First-principles data

* amorphous indium-gallium oxide (1:2 In:Ga), Ga atom (neighbours O at 1.84, 1.85 and 1.85 Å; nearest metal Ga at 3.14 Å; 1.63 Å from the defect) with the most spin in its sphere at an O vacancy (charge +1; the missing O was bonded to 1 In and 2 Ga; nearest metals Ga at 1.6 Å, In at 1.8 Å, Ga at 2.6 Å, Ga at 3.3 Å and In at 3.4 Å): LAK on r2SCAN geometries (remark: not checked against measurements; a learned potential made the glass; the isotropic part lacks core polarization; this form is never the stable one in HSE06) isotropic ⁶⁹Ga hyperfine coupling 1474 MHz, principal ⁶⁹Ga hyperfine value (smallest in size) 1404 MHz, principal ⁶⁹Ga hyperfine value (middle in size) 1406 MHz, principal ⁶⁹Ga hyperfine value (largest in size) 1612 MHz
* amorphous Ga$_2$O$_3$, Ga atom (neighbours O at 1.86, 1.91, 1.91 and 1.92 Å; nearest metal Ga at 2.82 Å; 1.78 Å from the defect) at an O vacancy with one H 2.9 Å away (charge 0; as H on metal; the missing O was bonded to 3 Ga; the metals nearest to the vacant site are Ga at 1.4 Å, Ga at 1.8 Å, Ga at 2.6 Å, Ga at 3.4 Å and Ga at 3.5 Å): LAK on r2SCAN geometries (remark: not checked against measurements; a learned potential made the glass; the isotropic part lacks core polarization; this form is never the stable one in HSE06) isotropic ⁶⁹Ga hyperfine coupling 314 MHz, principal ⁶⁹Ga hyperfine value (smallest in size) 282 MHz, principal ⁶⁹Ga hyperfine value (middle in size) 287 MHz, principal ⁶⁹Ga hyperfine value (largest in size) 374 MHz